Computed values

crystal; space group; case; functional; adsorption energy of H by RPBE [eV]; adsorption energy of OH by RPBE [eV]; adsorption energy of H less that of OH by RPBE [eV]
Ni₂Pt₉CuZn₃Al; Pmmm, No. 47; (101) surface; RPBE; -0.51; 0.05; -0.56